| formula | space group | method | remark | crystallographic density Dx [g/cc] |
|---|---|---|---|---|
| Ca5V3O12F | P-1 | DFT (r2SCAN) | - | 3.32 |
| MgRu2Sb2 | I4/mmm | DFT (r2SCAN) | elastically unstable | 7.46 |
| CuInO3 | R3m | DFT (r2SCAN) | - | 6.67 |
| Ag4BiF8 | R-3m | DFT (r2SCAN) | elastically unstable | 5.52 |
| BaMgAuSn2 | I-4m2 | DFT (r2SCAN) | - | 7.21 |
| Ba3In4Ge4 | Immm | DFT (r2SCAN) | elastically unstable | 6.09 |
| La3Pd4Sb4 | Immm | DFT (r2SCAN) | - | 8.14 |
| Ca2MnPt4Ge3 | P-4m2 | DFT (r2SCAN) | elastically unstable | 10.1 |